Computed values

vdW-DF3-opt2 run on Sn2Si3Ge3 (space group Cm, monoclinic) finished: energy of mixing from SnSi3 and SnGe3 in the Cm structure = -5.501 meV/atom